{"compound": "Sc3WRu4", "space_group": "P4/mmm", "system": "(211) surface", "method": "DFT (r2SCAN)", "surface energy [J/m2]": 2.57}
{"compound": "Na2Ca11Mg21Ga2O36", "space_group": "P-3m1", "system": "(10-11) surface", "method": "DFT (r2SCAN)", "surface energy [J/m2]": 2.03}
{"compound": "Mo2Na2O7 (110)", "space_group": "C2/m, monoclinic", "method": "DFT (r2SCAN)", "surface energy [J/m2]": 0.26}
{"compound": "Tl2GeO3", "space_group": "C2/c", "system": "(310) surface", "method": "DFT (r2SCAN)", "remark": "perhaps lowered by a distortion", "surface energy [J/m2]": 0.24}
{"compound": "Ba4InO12Ta2Tl (100)", "space_group": "I41/a, tetragonal", "method": "DFT (r2SCAN)", "surface energy [J/m2]": 1.12}
{"compound": "Fe5Ga2Si", "space_group": "I4/mmm", "system": "(100) surface", "method": "DFT (r2SCAN)", "surface energy [J/m2]": 1.73}
{"compound": "La5Al3Ti3O18", "space_group": "C2/m", "system": "(111) surface", "method": "DFT (r2SCAN)", "surface energy [J/m2]": 1.37}
{"compound": "Bi2Mg5Te2 (113)", "space_group": "P42/nmc, tetragonal", "method": "r2SCAN+rVV10", "surface energy [J/m2]": 0.55}
{"compound": "Ga8Pd3Y3 (130)", "space_group": "Immm, orthorhombic", "method": "DFT (r2SCAN)", "surface energy [J/m2]": 1.32}
{"compound": "Ba24I29LiSb6 (201)", "space_group": "Cm, monoclinic", "method": "DFT (r2SCAN)", "surface energy [J/m2]": 0.15}
{"compound": "Fe8O15Sb2 (0001)", "space_group": "R32, rhombohedral", "method": "r2SCAN+U", "surface energy [J/m2]": 0.02}
{"compound": "OsPt2 (101)", "space_group": "Immm, orthorhombic", "method": "DFT (r2SCAN)", "surface energy [J/m2]": 1.78}
{"compound": "half-Heusler IrSbZr (110)", "method": "r2SCAN+rVV10", "surface energy [J/m2]": 2.01}
{"compound": "Ac3BC2N (011)", "space_group": "Cmcm, orthorhombic", "method": "DFT (r2SCAN)", "remark": "perhaps lowered by a distortion", "surface energy [J/m2]": 0.66}
{"compound": "BaNd2S4", "space_group": "Pnma", "system": "(100) surface", "method": "r2SCAN+rVV10", "remark": "perhaps lowered by a distortion", "surface energy [J/m2]": 0.73}
{"compound": "Tm3AlO6", "space_group": "Cmc21", "system": "(110) surface", "method": "DFT (r2SCAN)", "surface energy [J/m2]": 1.19}
{"compound": "Sc5Hf2Ta3Os10", "space_group": "R-3m", "system": "(11-26) surface", "method": "DFT (r2SCAN)", "surface energy [J/m2]": 3.04}
{"compound": "BBe2N4P (112)", "space_group": "I-42m, tetragonal", "method": "DFT (r2SCAN)", "remark": "may be polar", "surface energy [J/m2]": 2.84}
{"compound": "Lu12NO41PZr11 (101)", "space_group": "Cm, monoclinic", "method": "DFT (r2SCAN)", "remark": "perhaps lowered by a distortion", "surface energy [J/m2]": 1.30}
{"compound": "half-Heusler HfPtSn (100)", "method": "r2SCAN+rVV10", "surface energy [J/m2]": 2.27}
{"compound": "B2MoOs (121)", "space_group": "Imm2, orthorhombic", "method": "DFT (PBEsol)", "surface energy [J/m2]": 3.05}
{"compound": "Cs4Pr6OsI13", "space_group": "C2/m", "system": "(111) surface", "method": "r2SCAN+rVV10", "surface energy [J/m2]": 0.24}
{"compound": "MgNa2Nb4O8 (001)", "space_group": "P2/m, monoclinic", "method": "DFT (r2SCAN)", "surface energy [J/m2]": 1.07}
{"compound": "Cd3Sn (110)", "space_group": "Pm-3m, cubic", "method": "DFT (r2SCAN)", "surface energy [J/m2]": 0.34}